Relaxed structures from a DFT study of an ordered monolayer of the sulfonic acid C6H6O3S (R-SO3H → RSO3* + ½ H2, R = phenyl) on bare Co(0001)

They can include metastable forms, forms that only their symmetry keeps from distorting, and reference structures, such as a clean host or a free molecule. Many lattices were held, and may come from another functional. Learned potentials proposed many of the starting structures, and made any amorphous part.

A slab (12 C, 32 Co, 10 H, 6 O and 2 S atoms, net moment 53 μB), relaxed in rev-vdW-DF2 with the first 16 atoms held:
62
Lattice="0 8.5332 0 -4.9267 0 0 0 0 30" pbc="T T F"
Co -2.463 1.422 1
Co 0 1.422 1
Co -3.695 3.555 1
Co -1.232 3.555 1
Co -2.463 5.689 1
Co 0 5.689 1
Co -3.695 7.822 1
Co -1.232 7.822 1
Co -3.695 0.711 3.001
Co -1.232 0.711 3.001
Co -2.463 2.844 3.001
Co 0 2.844 3.001
Co -3.695 4.978 3.001
Co -1.232 4.978 3.001
Co -2.463 7.111 3.001
Co 0 7.111 3.001
Co -4.912 1.419 5.033
Co -2.464 1.442 5.034
Co -3.709 3.551 5.032
Co -2.448 5.685 5.03
Co 0 5.709 5.032
Co -1.245 7.818 5.031
Co -1.232 3.56 5.054
Co -3.696 7.827 5.053
Co -1.231 0.713 6.925
Co -3.693 4.98 6.921
Co -3.635 0.723 6.99
Co -0.022 2.789 6.988
Co -2.504 2.892 6.987
Co -1.169 4.989 6.986
Co -2.484 7.056 6.982
Co -0.04 7.161 6.987
O -3.192 0.615 9.078
O -0.331 2.455 9.063
O -2.637 3.319 9.073
O -0.73 4.885 9.075
O -2.788 6.717 9.052
O -0.167 7.589 9.082
S -1.235 3.555 9.488
S -3.686 7.811 9.488
C -1.226 3.545 11.254
H -1.981 6.447 11.348
C -3.666 7.79 11.254
H -0.42 0.614 11.387
H -2.91 2.198 11.366
H -4.467 4.892 11.369
C -4.609 0.027 11.943
C -2.164 2.761 11.932
C -0.26 4.293 11.932
C -2.709 7.024 11.923
C -4.591 0.018 13.337
C -2.13 2.737 13.328
C -0.242 4.259 13.327
C -2.707 7.024 13.32
H -0.401 0.61 13.884
H -2.864 2.135 13.869
H -4.419 4.842 13.865
H -1.963 6.428 13.853
C -1.174 3.483 14.022
C -3.645 7.784 14.024
H -1.157 3.463 15.116
H -3.639 7.779 15.117

A slab (12 C, 32 Co, 10 H, 6 O and 2 S atoms, net moment 52.6 μB), relaxed in rev-vdW-DF2 with the first 16 atoms held:
62
Lattice="-1.2317 6.3999 0 -6.1583 -2.1333 0 0 0 30" pbc="T T F"
Co -6.158 -0.711 1
Co -3.695 -0.711 1
Co -4.927 1.422 1
Co -2.463 1.422 1
Co -6.158 3.556 1
Co -3.695 3.555 1
Co -1.232 3.555 1
Co -2.463 5.689 1
Co -4.927 -1.422 3.001
Co -6.158 0.711 3.001
Co -3.695 0.711 3.001
Co -1.232 0.711 3.001
Co -4.927 2.844 3.001
Co -2.463 2.844 3.001
Co -3.695 4.978 3.001
Co -1.232 4.978 3.001
Co -3.685 -0.717 5.04
Co -4.936 1.429 5.032
Co -2.451 1.416 5.029
Co -1.239 3.546 5.023
Co -6.153 3.569 5.026
Co -2.476 5.694 5.023
Co -6.153 -0.705 5.058
Co -3.699 3.551 5.058
Co -3.691 0.711 6.932
Co -1.24 4.98 6.901
Co -4.885 -1.38 6.987
Co -1.197 0.679 6.987
Co -6.189 0.753 6.983
Co -2.475 2.789 6.967
Co -4.984 2.854 6.984
Co -3.655 4.962 7.002
O -0.854 0.528 9.02
O -2.854 2.282 9.021
O -4.679 -0.841 9.092
O -6.457 0.816 9.105
O -5.167 3.018 9.086
O -3.351 4.699 9.071
S -6.079 -0.553 9.49
S -3.781 3.343 9.48
C -3.716 3.342 11.243
H -1.383 5.717 11.193
C -6.153 -0.661 11.25
H -2.988 1.313 11.343
H -3.187 -1.024 11.366
H -6.047 1.474 11.528
C -0.087 0.203 11.832
C -3.303 2.189 11.916
C -4.109 4.494 11.931
C -6.095 0.5 12.022
C -0.106 0.104 13.222
C -3.29 2.195 13.31
C -4.093 4.481 13.324
C -6.114 0.383 13.413
H -1.412 5.52 13.691
H -2.961 1.305 13.849
H -3.175 -1.03 13.875
C -6.194 -0.876 14.011
H -6.068 1.284 14.029
C -3.686 3.335 14.014
H -6.209 -0.96 15.101
H -3.672 3.333 15.107

A slab (12 C, 32 Co, 10 H, 6 O and 2 S atoms, net moment 52.8 μB), relaxed in rev-vdW-DF2 with the first 16 atoms held:
62
Lattice="2.4633 8.5332 0 -4.9267 0 0 0 0 30" pbc="T T F"
Co -2.463 1.422 1
Co 0 1.422 1
Co -3.695 3.555 1
Co -1.232 3.555 1
Co -2.463 5.689 1
Co 0 5.689 1
Co -1.232 7.822 1
Co 1.232 7.822 1
Co -3.695 0.711 3.001
Co -1.232 0.711 3.001
Co -2.463 2.844 3.001
Co 0 2.844 3.001
Co -1.232 4.978 3.001
Co 1.232 4.978 3.001
Co -2.463 7.111 3.001
Co 0 7.111 3.001
Co -2.462 1.417 4.985
Co 0.013 1.417 5.007
Co -3.713 3.565 5.034
Co -1.228 3.568 5.023
Co 1.238 7.797 5.033
Co -2.475 5.691 5.078
Co -0.002 5.686 5.068
Co -1.231 7.809 5.064
Co -1.221 0.707 6.885
Co -3.651 0.755 6.941
Co -2.472 2.845 6.886
Co -0.046 2.796 6.959
Co 1.222 4.932 7.04
Co -1.263 4.984 7
Co -2.454 7.147 7.038
Co 0.034 7.094 7.004
O -3.182 0.982 8.933
O -0.437 2.612 9.035
O -1.304 4.909 9.04
O 0.113 7.218 9.056
O 1.125 4.513 9.161
O -2.298 7.645 9.297
S -0.225 4.013 9.495
S -0.938 8.154 9.51
H -1.373 1.048 10.901
C -0.686 8.386 11.241
C -0.333 3.987 11.255
H -2.14 5.147 11.267
H -3.476 2.782 11.469
C -2.045 0.614 11.648
H -2.447 7.29 11.803
C -1.38 4.661 11.882
C 0.649 3.312 11.986
C -1.575 7.838 12.161
C -1.838 0.807 13.011
H -0.988 1.404 13.341
C -1.422 4.688 13.276
C 0.591 3.349 13.378
C -1.345 8.033 13.525
H -2.238 5.21 13.778
C -2.707 0.241 13.949
H -3.569 2.833 13.957
C -0.437 4.044 14.024
H -2.041 7.615 14.255
H -2.533 0.398 15.017
H -0.472 4.074 15.116

A slab (32 Co atoms, net moment 52.9 μB), relaxed in rev-vdW-DF2 with the first 16 atoms held:
32
Lattice="2.4633 8.5332 0 -4.9267 0 0 0 0 30" pbc="T T F"
Co -2.463 1.422 1
Co 0 1.422 1
Co -3.695 3.556 1
Co -1.232 3.556 1
Co -2.463 5.689 1
Co 0 5.689 1
Co -1.232 7.822 1
Co 1.232 7.822 1
Co -3.695 0.711 3.001
Co -1.232 0.711 3.001
Co -2.463 2.844 3.001
Co 0 2.844 3.001
Co -1.232 4.978 3.001
Co 1.232 4.978 3.001
Co -2.463 7.111 3.001
Co 0 7.111 3.001
Co -2.463 1.412 5.042
Co 0.001 1.411 5.042
Co -3.694 3.544 5.043
Co -1.231 3.544 5.043
Co -2.463 5.678 5.043
Co 0.001 5.678 5.043
Co -1.231 7.812 5.042
Co 1.233 7.812 5.042
Co -3.693 0.701 6.98
Co -1.231 0.701 6.981
Co -2.462 2.834 6.981
Co 0.002 2.834 6.982
Co -1.231 4.967 6.981
Co 1.233 4.967 6.981
Co -2.461 7.101 6.98
Co 0.001 7.1 6.98

A slab (12 C, 40 Co, 10 H, 6 O and 2 S atoms, net moment 65.9 μB), relaxed in rev-vdW-DF2 with the first 20 atoms held:
70
Lattice="-7.39 -4.2666 0 1.2317 -6.3999 0 0 0 30" pbc="T T F"
Co -6.158 -9.244 1
Co -4.927 -7.111 1
Co -2.463 -7.111 1
Co -6.158 -4.978 1
Co -3.695 -4.978 1
Co -1.232 -4.978 1
Co -4.927 -2.844 1
Co -2.463 -2.844 1
Co 0 -2.844 1
Co -1.232 -0.711 1
Co -6.158 -7.822 3.001
Co -3.695 -7.822 3.001
Co -4.927 -5.689 3.001
Co -2.463 -5.689 3.001
Co 0 -5.689 3.001
Co -6.158 -3.555 3.001
Co -3.695 -3.555 3.001
Co -1.232 -3.555 3.001
Co -2.463 -1.422 3.001
Co 0 -1.422 3.001
Co -6.161 -9.22 5.023
Co -3.701 -9.232 5.01
Co -2.484 -7.102 5.034
Co -6.153 -4.993 5.046
Co -3.704 -4.997 5.047
Co -1.249 -4.964 5.027
Co -2.46 -2.844 5.008
Co -1.22 -0.707 5.012
Co -4.938 -7.108 5.093
Co -0.003 -2.838 5.084
Co -4.925 -9.945 6.916
Co -1.229 -7.818 6.897
Co 0.008 -5.671 6.906
Co -3.707 -3.561 6.903
Co -3.691 -7.874 7.001
Co -6.186 -7.837 7.047
Co -4.906 -5.664 7.047
Co -2.413 -5.701 6.99
Co -1.294 -3.539 6.99
Co -0.004 -1.357 7.009
O -6.499 -7.862 9.141
O -3.625 -7.942 9.077
O -2.159 -5.973 9.06
O -1.547 -3.269 9.07
O -0.072 -1.3 9.111
O -4.6 -5.652 9.17
S -3.461 -6.532 9.519
S -0.242 -2.715 9.522
C -3.381 -6.591 11.28
H -0.638 -4.864 11.329
C -0.286 -2.729 11.285
H -3.467 -2.027 11.264
H -4.508 -4.768 11.523
H 0.037 -0.605 11.465
C -2.689 -7.648 11.882
C -0.489 -3.958 11.924
C -3.974 -5.574 12.031
C -0.114 -1.544 12.002
C -2.601 -7.683 13.274
C -0.504 -3.993 13.317
C -3.879 -5.626 13.422
C -0.135 -1.597 13.397
H -0.671 -4.943 13.829
H -3.29 -2.099 13.757
C -3.197 -6.677 14.042
H -4.348 -4.845 14.024
H 0.001 -0.679 13.973
C -0.324 -2.816 14.052
H -3.131 -6.714 15.132
H -0.334 -2.851 15.144

A slab (12 C, 40 Co, 10 H, 6 O and 2 S atoms, net moment 66.4 μB), relaxed in rev-vdW-DF2 with the first 20 atoms held:
70
Lattice="1.2316 10.6666 0 -4.9267 0 0 0 0 30" pbc="T T F"
Co -2.463 1.422 1
Co 0 1.422 1
Co -3.695 3.555 1
Co -1.232 3.555 1
Co -2.463 5.689 1
Co 0 5.689 1
Co -3.695 7.822 1
Co -1.232 7.822 1
Co -2.463 9.955 1
Co 0 9.955 1
Co -3.695 0.711 3.001
Co -1.232 0.711 3.001
Co -2.463 2.844 3.001
Co 0 2.844 3.001
Co -3.695 4.978 3.001
Co -1.232 4.978 3.001
Co -2.463 7.111 3.001
Co 0 7.111 3.001
Co -3.695 9.244 3.001
Co -1.232 9.244 3.001
Co -2.451 1.418 5.034
Co -0.001 1.412 5.031
Co -3.693 3.565 5.01
Co -1.227 3.578 5.023
Co -2.462 5.682 5.034
Co -3.698 7.823 5.022
Co -1.215 7.835 5.047
Co -2.451 9.968 5.041
Co -0.001 5.701 5.075
Co -0.014 9.964 5.055
Co -2.446 2.844 6.909
Co -0.009 2.854 6.91
Co -2.46 7.106 6.918
Co -3.696 9.256 6.916
Co -1.203 0.714 7.019
Co -3.694 0.764 6.983
Co -3.692 4.928 6.985
Co -1.258 4.989 7.019
Co 0.041 7.138 7.022
Co -1.266 9.23 7.021
O -3.578 1.021 9.032
O -3.821 4.663 9.054
O -1.284 5.196 9.111
O 0.357 7.032 9.12
O -1.578 9.331 9.129
O -1.184 0.526 9.152
S -2.542 0.073 9.519
S 0.078 5.626 9.513
C -2.657 0.131 11.279
H -3.846 3.655 11.34
C 0.116 5.587 11.275
H -2.94 9.254 11.341
H -1.172 1.691 11.443
H -0.825 7.526 11.433
C -4.276 4.472 11.925
C -2.343 9.961 11.924
C -1.882 1.058 11.981
C -0.425 6.667 11.979
C -4.294 4.442 13.321
C -2.476 10.055 13.309
C -2.03 1.142 13.366
C -0.434 6.621 13.372
H -3.871 3.58 13.844
H -3.191 9.41 13.825
H -1.425 1.859 13.928
H -0.856 7.457 13.935
C -2.938 0.31 14.028
C 0.091 5.51 14.041
H -3.048 0.379 15.113
H 0.085 5.481 15.133

A slab (12 C, 40 Co, 10 H, 6 O and 2 S atoms, net moment 65.3 μB), relaxed in rev-vdW-DF2 with the first 20 atoms held:
70
Lattice="-12.3166 0 0 0 -4.2666 0 0 0 30" pbc="T T F"
Co -9.853 -2.844 1
Co -7.39 -2.844 1
Co -4.927 -2.844 1
Co -2.463 -2.844 1
Co 0 -2.844 1
Co -11.085 -0.711 1
Co -8.622 -0.711 1
Co -6.158 -0.711 1
Co -3.695 -0.711 1
Co -1.232 -0.711 1
Co -11.085 -3.555 3.001
Co -8.622 -3.555 3.001
Co -6.158 -3.555 3.001
Co -3.695 -3.555 3.001
Co -1.232 -3.555 3.001
Co -9.853 -1.422 3.001
Co -7.39 -1.422 3.001
Co -4.927 -1.422 3.001
Co -2.463 -1.422 3.001
Co 0 -1.422 3.001
Co -12.302 -2.87 5.01
Co -7.403 -2.871 5.019
Co -2.477 -2.851 5.032
Co -4.915 -2.85 5.041
Co -11.069 -0.717 5.034
Co -8.633 -0.716 5.04
Co -6.144 -0.737 5.021
Co -1.245 -0.736 5.01
Co -9.851 -2.857 5.079
Co -3.696 -0.724 5.08
Co -6.163 -3.573 6.916
Co -1.225 -3.574 6.903
Co -7.382 -1.441 6.916
Co -0.002 -1.441 6.903
Co -11.132 -3.574 7.008
Co -8.576 -3.574 7.023
Co -3.693 -3.551 7
Co -9.853 -1.418 7.001
Co -4.969 -1.439 7.028
Co -2.413 -1.441 7.004
O -3.64 -3.583 9.055
O -11.148 -3.517 9.091
O -8.616 -3.519 9.134
O -9.886 -1.452 9.058
O -2.379 -1.383 9.076
O -4.91 -1.383 9.155
S -9.884 -2.854 9.511
S -3.637 -0.718 9.511
H -1.667 -3.847 11.192
C -9.941 -2.809 11.272
H -11.816 -1.725 11.253
C -3.54 -0.665 11.271
H -8.086 -3.881 11.516
H -5.388 -1.736 11.571
C -2.43 -0.026 11.838
C -11.035 -2.176 11.873
C -8.917 -3.388 12.024
C -4.543 -1.238 12.054
C -2.333 -4.227 13.226
C -11.096 -2.123 13.264
C -8.994 -3.325 13.418
C -4.429 -1.164 13.444
H -1.479 -3.721 13.683
H -11.939 -1.622 13.747
H -8.206 -3.781 14.022
C -10.078 -2.695 14.035
C -3.331 -0.528 14.028
H -5.201 -1.616 14.072
H -10.131 -2.649 15.125
H -3.25 -0.471 15.116

A slab (12 C, 40 Co, 10 H, 6 O and 2 S atoms, net moment 64.2 μB), relaxed in rev-vdW-DF2 with the first 20 atoms held:
70
Lattice="-7.39 -4.2666 0 1.2317 -6.3999 0 0 0 30" pbc="T T F"
Co -6.158 -9.244 1
Co -4.927 -7.111 1
Co -2.463 -7.111 1
Co -6.158 -4.978 1
Co -3.695 -4.978 1
Co -1.232 -4.978 1
Co -4.927 -2.844 1
Co -2.463 -2.844 1
Co 0 -2.844 1
Co -1.232 -0.711 1
Co -6.158 -7.822 3.001
Co -3.695 -7.822 3.001
Co -4.927 -5.689 3.001
Co -2.463 -5.689 3.001
Co 0 -5.689 3.001
Co -6.158 -3.555 3.001
Co -3.695 -3.555 3.001
Co -1.232 -3.555 3.001
Co -2.463 -1.422 3.001
Co 0 -1.422 3.001
Co -4.947 -7.112 5.033
Co -2.472 -7.104 5.006
Co -6.173 -4.975 5.046
Co -3.708 -4.974 5.013
Co -4.939 -2.855 5.004
Co -2.461 -2.836 4.992
Co 0.013 -2.84 5.026
Co -6.176 -9.255 5.079
Co 0.008 -7.089 5.053
Co -1.22 -4.993 5.05
Co -3.709 -7.84 6.915
Co -1.255 -7.799 6.912
Co -2.513 -5.683 6.944
Co -1.22 -3.553 6.9
Co -3.628 -3.49 6.931
Co -6.164 -7.846 7.002
Co -4.92 -5.707 6.988
Co -6.145 -3.555 6.992
Co -0.043 -1.435 6.992
Co -0.051 -5.706 7.165
C -3.942 -5.498 8.85
C -3.049 -4.335 8.781
C -3.737 -9.207 8.915
C -5.364 -5.26 8.93
C -3.555 -3.002 8.897
O -6.078 -7.798 8.999
C -5.878 -3.907 8.984
O -0.41 -1.831 8.983
O -0.694 -6.062 9.108
H -2.019 -4.463 9.112
H -4.133 -8.251 9.259
H -3.528 -6.407 9.295
H -2.886 -2.213 9.262
H -5.608 -10.137 9.473
S -6.489 -6.486 9.602
S -0.568 -5.768 10.628
O -1.141 -4.46 10.907
O -6.44 -6.473 11.033
O 0.781 -5.993 11.105
C -1.62 -6.975 11.418
H -3.35 -5.67 11.461
H -1.254 -2.02 11.641
C -2.961 -6.665 11.686
C -2.308 -1.803 11.805
C -3.781 -7.625 12.282
C -3.137 -2.748 12.416
H -4.83 -7.396 12.469
C -3.256 -8.873 12.632
H -2.706 -3.704 12.716
H -5.139 -3.223 13.087

A slab (6 C, 24 Co, 5 H, 3 O and 1 S atoms, net moment 39.8 μB), relaxed in rev-vdW-DF2 with the first 12 atoms held:
39
Lattice="-1.2317 6.3999 0 -4.9267 0 0 0 0 30" pbc="T T F"
Co -4.927 1.422 1
Co -2.463 1.422 1
Co -3.695 3.555 1
Co -1.232 3.555 1
Co -4.927 5.689 1
Co -2.463 5.689 1
Co -3.695 0.711 3.001
Co -1.232 0.711 3.001
Co -4.927 2.844 3.001
Co -2.463 2.844 3.001
Co -3.695 4.978 3.001
Co -1.232 4.978 3.001
Co -4.924 1.404 5.049
Co -3.683 3.546 5.03
Co -1.241 3.546 5.028
Co -4.924 5.699 5.026
Co -2.463 5.703 5.03
Co -2.462 1.423 5.092
Co -4.926 2.856 6.926
Co -3.702 4.974 6.926
Co -1.221 4.967 6.926
Co -3.707 0.693 7.031
Co -1.215 0.687 7.024
Co -2.464 2.888 7.044
O -3.673 0.7 9.116
O -1.237 0.695 9.102
O -2.459 2.847 9.173
S -2.449 1.409 9.55
C -2.437 1.357 11.316
H -2.215 6.163 11.382
H -3.884 2.958 11.483
C -1.631 0.42 11.967
C -3.268 2.234 12.022
C -1.666 0.36 13.362
C -3.29 2.161 13.414
H -2.267 6.038 13.885
H -3.939 2.834 13.979
C -2.493 1.226 14.082
H -2.516 1.174 15.173

A slab (6 C, 24 Co, 5 H, 3 O and 1 S atoms, net moment 39.5 μB), relaxed in rev-vdW-DF2 with the first 12 atoms held:
39
Lattice="-7.39 0 0 0 -4.2666 0 0 0 30" pbc="T T F"
Co -4.927 -2.844 1
Co -2.463 -2.844 1
Co 0 -2.844 1
Co -6.158 -0.711 1
Co -3.695 -0.711 1
Co -1.232 -0.711 1
Co -6.158 -3.555 3.001
Co -3.695 -3.555 3.001
Co -1.232 -3.555 3.001
Co -4.927 -1.422 3.001
Co -2.463 -1.422 3.001
Co 0 -1.422 3.001
Co -2.484 -2.858 5.039
Co -0.002 -2.853 5.017
Co -6.144 -0.724 5.04
Co -1.237 -0.72 5.018
Co -4.914 -2.84 5.073
Co -3.716 -0.705 5.064
Co -6.19 -3.565 6.946
Co -1.218 -3.563 6.943
Co -2.436 -1.43 6.941
Co -0.02 -1.428 6.942
Co -3.671 -3.561 7.055
Co -4.947 -1.425 7.053
O -3.473 -3.428 9.036
O -4.982 -1.507 9.036
H -7.031 -2.789 9.27
S -4.239 -2.469 9.916
C -6.815 -3.383 10.167
H -1.44 -4.148 10.337
C -5.538 -3.356 10.735
C -0.439 -4.123 10.776
O -3.375 -1.869 10.904
C -5.268 -4.021 11.932
C -0.173 -0.544 11.962
H -4.269 -3.981 12.368
H -0.966 -1.134 12.429
C -6.293 -0.48 12.543
H -6.089 -1.016 13.473

A slab (6 C, 24 Co, 5 H, 3 O and 1 S atoms, net moment 39.4 μB), relaxed in rev-vdW-DF2 with the first 12 atoms held:
39
Lattice="-7.39 0 0 0 -4.2666 0 0 0 30" pbc="T T F"
Co -4.927 -2.844 1
Co -2.463 -2.844 1
Co 0 -2.844 1
Co -6.158 -0.711 1
Co -3.695 -0.711 1
Co -1.232 -0.711 1
Co -6.158 -3.555 3.001
Co -3.695 -3.555 3.001
Co -1.232 -3.555 3.001
Co -4.927 -1.422 3.001
Co -2.463 -1.422 3.001
Co 0 -1.422 3.001
Co -4.926 -2.853 5.011
Co -2.449 -2.839 5.048
Co -0.013 -2.839 5.05
Co -6.172 -0.722 5.025
Co -3.681 -0.722 5.024
Co -1.231 -0.713 5.086
Co -6.129 -3.566 6.932
Co -3.724 -3.565 6.93
Co -4.927 -1.433 6.931
Co -1.232 -3.545 7.011
Co -7.341 -1.432 7.028
Co -2.513 -1.432 7.024
O -1.249 -3.589 9.075
O -7.369 -1.39 9.126
O -2.509 -1.387 9.104
S -1.244 -0.727 9.522
H -3.087 -3.788 11.311
C -1.276 -0.706 11.284
H -6.868 -1.878 11.483
C -2.329 -0.03 11.912
C -0.277 -1.354 12.011
C -2.373 -0.007 13.304
C -0.337 -1.321 13.406
H -3.18 -3.738 13.81
H -6.959 -1.832 13.991
C -1.38 -0.652 14.049
H -1.42 -0.629 15.141

A slab (6 C, 24 Co, 5 H, 3 O and 1 S atoms, net moment 39.9 μB), relaxed in rev-vdW-DF2 with the first 12 atoms held:
39
Lattice="-1.2317 6.3999 0 -4.9267 0 0 0 0 30" pbc="T T F"
Co -4.927 1.422 1
Co -2.463 1.422 1
Co -3.695 3.555 1
Co -1.232 3.555 1
Co -4.927 5.689 1
Co -2.463 5.689 1
Co -3.695 0.711 3.001
Co -1.232 0.711 3.001
Co -4.927 2.844 3.001
Co -2.463 2.844 3.001
Co -3.695 4.978 3.001
Co -1.232 4.978 3.001
Co -4.93 1.418 5.02
Co -2.463 1.423 5.027
Co -1.23 3.571 5.04
Co -3.691 3.563 5.054
Co -4.922 5.673 5.054
Co -2.47 5.674 5.057
Co -3.696 0.733 6.938
Co -4.924 2.828 6.948
Co -1.242 0.727 6.954
Co -2.442 2.833 6.961
Co -1.238 5.001 7.004
Co -3.706 4.967 7.055
O -1.218 5.483 8.96
H -2.336 3.242 9.06
O -3.784 4.912 9.075
C -1.674 2.681 9.738
H -2.967 0.986 9.862
S -5.067 4.945 9.85
C -2.065 1.449 10.252
C -5.484 3.307 10.287
O -4.957 5.635 11.11
C -1.363 0.873 11.309
C -4.774 2.748 11.354
H -2.92 6.314 11.708
H -3.931 3.285 11.793
C -5.189 1.525 11.864
H -4.646 1.07 12.693
